Simulation summary

r2SCAN meta-GGA gives a Si dangling bond backed by two C and one O near the interface of SiO2 on the (001) face of 3C-SiC (0.8 Å into the 3C-SiC from interface 1, total charge 0, reaction: Si• + H2O → Si-OH + H) (remark: one path at one site in one model; the bonds that change differ from those named; a higher saddle may be missing; more than one step, with one saddle converged; the products have a lower arrangement; not checked against measurements) an Ea,rev of 0.65 eV.
HSE06-D3(BJ) on r²SCAN+rVV10 geometries gives a bilayer of GaSe-type Ga2SSe (Se-Ga-Ga-S from the bottom) on PtSe2 sliding from AbC AbbA to AbC BccB stacking (stacking notation starts at the bottom, capitals mark anions, common in-plane lattice imposed on the layers) (remark: not checked against measurements) a Δ(V_vac,top − V_vac,bottom) of -63.4 mV and a switchable out-of-plane polarization P_2D (half the absolute change in dipole per area) of 0.281 pC/m.
DFT (PBEsol) gives Pd in an interstitial position in diamond cubic Si (uncharged) (remark: rough, as an atom is too loosely held to be harmonic) an onsite force constant Φii of the palladium atom along any direction of 3.4 eV/Å².
PBEsol on HSE06 geometries gives Zn on Zr's site in monoclinic ZrO2 (P21/c) (charge -1, spin 1/2, about C1 symmetry, nucleus: Zr with 7 O at 2.02 to 2.33 Å, 4.67 Å from the atom with the most spin) (remark: this charge is never the stable one; the isotropic part is numerically unsure by about 3 MHz; the isotropic part lacks core polarization) an isotropic component of the ⁹¹Zr hyperfine tensor of -9.76 MHz.
PBE0-D3(BJ)//ωB97X-D3(BJ) predicts that the gas-phase protolysis In(OH)2F + H2O → In(OH)3 + HF has a 298 K reaction enthalpy of 30.4 kJ mol⁻¹.
r²SCAN on HSE06 geometries predicts that Co on Hf's site in HfSiO4 (I41/amd) (charge 0, spin 5/2, about Cs symmetry, nucleus: Co with 6 O at 1.98 to 2.12 Å, part of the defect and with the most spin) (remark: transition-metal guests' couplings missed their lab check; the orbital term is left out, and may be large; in a test radical the isotropic part was over 25% off the all-electron value) has a ⁵⁹Co Fermi contact coupling constant of -123 MHz and an axial hyperfine interaction constant b for Co-59 (A∥ = a + 2b) of 23.0 MHz.
PBEsol on HSE06 geometries predicts that a Si dangling bond (backed by two Ge and one Si) with P in place of the Si (charge 0; 0.5 Å into the Si0.75Ge0.25 from the Si0.75Ge0.25/SiO2 interface at the channel's lower face; nearest its centre are P at 0.0 Å, Si at 2.3 Å and Ge at 2.3 Å) in a stack of HfO2/SiO2 dielectric stack on the (001) surface of Si0.75Ge0.25 constrained in plane to the Si lattice constant (remark: atoms' shifts narrowly missed their lab check; one small model of the interface; the alloy is an ordered stand-in) has a Si 2p ΔBE due to the defect (initial state, single atom, r = 2.3 Å from the defect centre) of 0.15 eV, a Ge 2p ΔBE due to the defect (initial state, single atom, r = 2.3 Å from the defect centre) of 0.22 eV, a Ge 2p ΔBE due to the defect (initial state, single atom, r = 2.4 Å from the defect centre) of 0.22 eV, an O 1s ΔBE due to the defect (initial state, single atom, r = 3.3 Å from the defect centre) of -0.03 eV, an initial-state ΔBE(O 1s) due to the defect (avg. of 3 atoms, lower ΔBE of 2 site types 3.5 Å from defect center) of -0.09 eV and an initial-state O 1s core-electron binding energy shift (ΔCEBE) induced by the defect on one atom lying 3.5 Å from its centre, the higher in value of 2 classes at that radius of -0.04 eV.
r²SCAN ΔSCF on r²SCAN+rVV10 geometries predicts that a surface O atom (bonded to 2 Hf, and to Zr of the adsorbate; 0.5 Å below the adsorbate-free surface's top heavy atom; one of 2 alike) beside the adsorbed product of the step O-H* + ZrCp(NMe2)3 → O-Zr(C5H5)(NMe2)2* + HNMe2 on hydroxylated m-HfO2(001) at a bridging OH coverage of 7.6 nm⁻² (surface coverage 0.95 nm⁻²) (remark: its lab check passed, but had no case like this; the product may have lower forms) has an O 1s BE (vs. E_vac of the adsorbate-free surface, one-point calibration to experiment) of 534.91 eV, a XPS chemical shift of O 1s from the substrate component of -0.40 eV, an initial-state part of BE(O 1s) − BE(substrate O 1s) of -0.30 eV and a final-state component of the O 1s CLS (referenced to the substrate line) of -0.10 eV.